Computed values

Task: estimate the r2SCAN with HSE06 band edges result for an antimony substitutional on tellurium in CaZr₂TeO₈ (Cmmm) (in the growth environment that most promotes this defect) (remark: further charges may be stable).
Answer: formation energy with Fermi level at valence band top (charge 0) 1.72 eV and formation energy with Fermi level at valence band top (charge -1) 2.66 eV